Al3As5GaIn in Pm was studied in HSE (remark: doubtful: it includes the strain energy of another functional's geometry), where its energy of mixing from In4GaAs5 and Al4GaAs5 in the Cm structure equals 5.390 meV/atom.